{"formula": "Ca4ZnO5", "sg": "C2/m, no. 12", "case": "carriers: both", "xc": "HSE06 with spin-orbit coupling where it matters, over all directions", "effective mass of electrons [m0]": 0.43}
{"formula": "AlTe (aluminium monotelluride)", "sg": "R-3m, no. 166", "xc": "r²SCAN", "effective mass of electrons [m0]": 0.38}
{"formula": "BiRuO5", "sg": "P1, no. 1", "xc": "HSE06 with spin-orbit coupling where it matters, over all directions", "remark": "without spin-orbit coupling", "effective mass of electrons [m0]": 1.74}
{"formula": "CuAu-I ordered InGaAs2", "sg": "P-4m2", "xc": "HSE06 with spin-orbit coupling where it matters, over all directions", "effective mass of electrons [m0]": 0.04}
{"formula": "Ba2VN3", "sg": "Cmce", "xc": "HSE06 with spin-orbit coupling where it matters, over all directions", "effective mass of electrons [m0]": 0.71}
{"formula": "AlSe (aluminium monoselenide)", "sg": "R3m, no. 160", "xc": "r²SCAN", "effective mass of electrons [m0]": 0.45}
{"formula": "In2Se5", "sg": "C2/c", "xc": "r2SCAN, over all directions", "effective mass of electrons [m0]": 0.45}
{"formula": "SrHfO3", "sg": "Pnma", "xc": "r2SCAN, without spin-orbit coupling, over all directions", "effective mass of electrons [m0]": 0.73}
{"formula": "MgNiBr4", "sg": "R-3m, no. 166", "xc": "HSE06 with spin-orbit coupling where it matters, over all directions", "remark": "without spin-orbit coupling", "effective mass of electrons [m0]": 2.29}
{"formula": "α-silver orthovanadate", "xc": "HSE06 with spin-orbit coupling where it matters, over all directions", "effective mass of electrons [m0]": 1.54}
{"formula": "C (carbon)", "sg": "Fd-3m, no. 227", "xc": "r²SCAN", "effective mass of electrons [m0]": 0.39, "lab value": "electron mass = 0.386 m_e (diamond, single crystal, conductivity, time-resolved cyclotron resonance)"}
{"formula": "La2TiO5", "sg": "Pnma", "case": "carriers: electrons", "xc": "HSE06 with spin-orbit coupling where it matters, over all directions", "effective mass of electrons [m0]": 2.47}
{"formula": "LuScO3 (lutetium scandium oxide)", "sg": "P6_3cm, no. 185", "xc": "r2SCAN, without spin-orbit coupling, over all directions", "effective mass of electrons [m0]": 0.98}
{"formula": "YRhO3", "sg": "Pnma", "xc": "r2SCAN, without spin-orbit coupling, over all directions", "effective mass of electrons [m0]": 2.90}
{"formula": "InGaS3", "sg": "P6_1, no. 169", "xc": "r2SCAN+rVV10, without spin-orbit coupling, over all directions", "effective mass of electrons [m0]": 0.26}
{"formula": "Ag2InGaTe4", "sg": "I-4", "xc": "HSE06 with spin-orbit coupling where it matters, over all directions", "effective mass of electrons [m0]": 0.09}
{"formula": "ottemannite Sn2S3", "sg": "Pnma", "xc": "r2SCAN, over all directions", "effective mass of electrons [m0]": 0.59}
{"formula": "TlTaCl6", "sg": "C2/c, no. 15", "xc": "HSE06 with spin-orbit coupling where it matters, over all directions", "effective mass of electrons [m0]": 1.71}
{"formula": "ordered AgIn0.5Al0.5Se2", "sg": "I-4, no. 82", "xc": "HSE06 with spin-orbit coupling where it matters, over all directions", "effective mass of electrons [m0]": 0.15}
{"formula": "RuSb12O20", "sg": "I23, no. 197", "xc": "r2SCAN, without spin-orbit coupling, over all directions", "effective mass of electrons [m0]": 5.25}
{"formula": "SnGeO4", "sg": "I-4", "xc": "r2SCAN+rVV10, without spin-orbit coupling, over all directions", "effective mass of electrons [m0]": 0.49}
{"formula": "Y4Zr3O12", "sg": "P-1, no. 2", "xc": "r2SCAN, without spin-orbit coupling, over all directions", "effective mass of electrons [m0]": 1.75}
{"formula": "Bi3Mo2SbO12", "sg": "P1, no. 1", "xc": "r2SCAN, without spin-orbit coupling, over all directions", "effective mass of electrons [m0]": 1.52}
{"formula": "wurtzite ZnTe", "sg": "P63mc", "xc": "HSE06 with spin-orbit coupling where it matters, over all directions", "effective mass of electrons [m0]": 0.13, "lab value": "ZnTe (cubic, F-43m): electron mass = 0.122 m_e"}